1. Cs₂AgVS₄ (space group No. 70): HSE06 hybrid DFT calculated minimum direct band gap 2.60 eV
2. Y₂In (space group No. 194): DFT (PBE) G-modulus 25.6 GPa, modulus of elasticity in tension 66 GPa
3. Re₂RhAl₂ (space group No. 139), spin-paired calculation: r2SCAN meta-GGA crystal density 12.74 g cm⁻³, cohesive energy per atom 6.18 eV atom⁻¹, density of states at the Fermi level 0.34 per eV per atom
4. InOI (space group No. 59): r²SCAN+rVV10 crystal density 5.91 g cm⁻³, formation energy with respect to competing phases 35 meV atom⁻¹, cohesive energy per atom 3.61 eV atom⁻¹
5. rock-salt TbP: DFT (PBE) crystal density 6.82 g cm⁻³, density of states at the Fermi level 0.10 per eV per atom
6. PbCl₂ (space group No. 225): r2SCAN meta-GGA crystal density 5.37 g cm⁻³, formation energy with respect to competing phases 19 meV atom⁻¹, cohesive energy per atom 3.18 eV atom⁻¹ [lab value: PbCl2 (Pnma): density 5.85 g/cm³ (293 K), cohesive energy 2.74 eV per atom (heats of formation)]
7. K₂Pt₃Ge (space group No. 63): r2SCAN meta-GGA crystal density 10.36 g cm⁻³, cohesive energy per atom 4.04 eV atom⁻¹, density of states at the Fermi level 0.37 per eV per atom
8. Hg₂TeI (space group No. 63): r²SCAN+D3 average volume per atom 35.8 Å³ per atom